First-principles data

formula & symmetry & method & result \\
\hline
C10H10CoN4O4 & P21/c, monoclinic & r2SCAN+rVV10 & effective electron mass in the b direction 3.8 m_0 \\
C22H40N2O4 & P-1, triclinic & r2SCAN+rVV10 & a-axis electron effective mass 2.9 m_0 \\
Na2LiVBr6 & R3, rhombohedral & r2SCAN+U+rVV10 & mn* parallel to the (001) plane 5.3 m_0; c-axis electron effective mass 5.5 m_0 \\
Ho(NO3)3 & P21/c, monoclinic & r2SCAN+rVV10 & effective electron mass in the b direction 2.5 m_0; effective mass mn* for electrons 2° away from the c axis 3.3 m_0; effective mass of electrons at an angle of 2° to the normal of the (100) plane 18 m_0 \\
barium metagermanate (BaGeO3) & P-62m, hexagonal & r2SCAN & mn* parallel to the (001) plane 0.43 m_0; c-axis electron effective mass 0.44 m_0 \\
Na2PdIBr6 & P1, triclinic & r2SCAN+rVV10 & electron m* at 4° relative to [101] 2.7 m_0; electron m* at 25° relative to [011] 6.3 m_0; electron m* at 23° relative to [11−1] 12 m_0 \\
Li3Ho2ErSe6 & C2/m, monoclinic & r2SCAN & effective electron mass in the b direction 0.40 m_0; a-axis electron effective mass 0.40 m_0; me* (⊥ ab) 0.55 m_0 \\
Ag2Zr3OF12 & R-3m, rhombohedral & r2SCAN & mn* parallel to the (001) plane 1.0 m_0; c-axis electron effective mass 0.80 m_0 \\
C12H11CdN9O3 & C2, monoclinic & r2SCAN+rVV10 & c-axis electron effective mass 1.7 m_0; effective electron mass in the b direction 14 m_0 \\
RbGd(SeO4)2 & C2/m, monoclinic & r2SCAN & effective electron mass in the b direction 0.61 m_0; effective mass mn* for electrons 9° away from the a axis 0.74 m_0; electron effective mass at 9° from the normal to the ab plane 0.88 m_0 \\
Cs3NaZn2F8 & P-3m1, trigonal & r2SCAN & mn* parallel to the (001) plane 0.55 m_0; c-axis electron effective mass 0.52 m_0 \\
Re2O5(SO4)2 & Pbcm, orthorhombic & r2SCAN+rVV10 & c-axis electron effective mass 2.0 m_0; a-axis electron effective mass 50 m_0 \\